With r2SCAN, we obtain for LiScZr2O6 [R3] a volume per atom of 12.0 A^3/atom.

With PBEsol+D3(BJ), we obtain for MgB2O4 [I4/m] (remark: doubtful) a harmonic mean of the directional hole effective masses of 3.649 mₑ.

Calculations on GeI3 [R-3] with LDA yield a volume per atom of 38.2 A^3/atom.

Calculations on RbYO2 [P63/mmc] (at 10 GPa) with r2SCAN yield a G_VRH of 63.42 GPa, a Hill Young's modulus E_H of 163.8 GPa, an elastic stiffness coefficient c11 of 242.8 GPa, an elastic stiffness coefficient c12 of 93.90 GPa and an elastic stiffness coefficient c13 of 75.55 GPa.